DFT results

Within r2SCAN, a hydrogen interstitial in alpha-Al2O3 (R-3c) (charge +1, C1 symmetry, atom: the defect's H, with 1 O as neighbours) is found to have an on-site force constant along the stiffest axis (all other atoms fixed) of 34.2 eV/Å², a middle eigenvalue of the on-site force-constant matrix with all other atoms held fixed of 5.95 eV/Å², an on-site IFC (softest axis, other atoms fixed) of 2.85 eV/Å² and a harmonic ZPE(H) − ZPE(D) of 91 meV.
Ti on Si's site next to interstitial H in beta-Si3N4 (P63/m) (charge -2, Cs symmetry, atom: the defect's H, with 2 Si, 1 Ti and 3 N as neighbours) was studied in r2SCAN, where its on-site force constant along the stiffest axis (all other atoms fixed) equals 10.8 eV/Å², its middle eigenvalue of the on-site force-constant matrix with all other atoms held fixed equals 9.32 eV/Å², its on-site IFC (softest axis, other atoms fixed) equals 7.51 eV/Å² and its harmonic ZPE(H) − ZPE(D) equals 85 meV.
Within r2SCAN, substitutional magnesium in Si (charge +1, Td symmetry, atom: the defect's Mg, with 4 Si as neighbours) is found to have an on-site force constant along the stiffest axis (all other atoms fixed) of 5.53 eV/Å², a middle eigenvalue of the on-site force-constant matrix with all other atoms held fixed of 5.50 eV/Å² and an on-site IFC (softest axis, other atoms fixed) of 4.95 eV/Å².
Within r2SCAN, C on O's site next to In on Hf's site in monoclinic HfO2 (P21/c) (charge +3, at a 3-fold site of O, C1 symmetry, atom: the defect's C, with 3 O, 1 In and 2 Hf as neighbours) (remark: the structure may be metastable in r2SCAN) is found to have an on-site force constant along the stiffest axis (all other atoms fixed) of 39.1 eV/Å², a middle eigenvalue of the on-site force-constant matrix with all other atoms held fixed of 30.4 eV/Å² and an on-site IFC (softest axis, other atoms fixed) of 23.8 eV/Å².
Within r2SCAN, interstitial O in wurtzite AlN (P63mc) (charge -2, C3v symmetry, atom: the defect's O, with 3 Al as neighbours) is found to have an on-site force constant along the stiffest axis (all other atoms fixed) of 27.4 eV/Å², a middle eigenvalue of the on-site force-constant matrix with all other atoms held fixed of 26.7 eV/Å² and an on-site IFC (softest axis, other atoms fixed) of 15.8 eV/Å².
Within r2SCAN, a hydrogen interstitial adjacent to the oxygen self-interstitial in α-quartz SiO2 (P3221) (charge +1, C1 symmetry, atom: the defect's O, with 1 H and 1 O as neighbours) is found to have an on-site force constant along the stiffest axis (all other atoms fixed) of 46.0 eV/Å², a middle eigenvalue of the on-site force-constant matrix with all other atoms held fixed of 27.7 eV/Å² and an on-site IFC (softest axis, other atoms fixed) of 3.88 eV/Å².
Interstitial F next to interstitial H in InGaZnO4 (P2/m) (Ga and Zn ordered in rows, charge 0, C1 symmetry, atom: the defect's H, with 1 O as neighbours) was studied in r2SCAN, where its on-site force constant along the stiffest axis (all other atoms fixed) equals 46.0 eV/Å², its middle eigenvalue of the on-site force-constant matrix with all other atoms held fixed equals 3.92 eV/Å², its on-site IFC (softest axis, other atoms fixed) equals 2.38 eV/Å² and its harmonic ZPE(H) − ZPE(D) equals 95 meV.
Within r2SCAN, gallium replacing silicon adjacent to the carbon self-interstitial in 4H-SiC (P63mc) (4H polytype, charge +1, Cs symmetry, atom: the defect's C, with 1 C, 1 Si and 1 Ga as neighbours) is found to have an on-site force constant along the stiffest axis (all other atoms fixed) of 82.2 eV/Å², a middle eigenvalue of the on-site force-constant matrix with all other atoms held fixed of 14.5 eV/Å² and an on-site IFC (softest axis, other atoms fixed) of 6.90 eV/Å².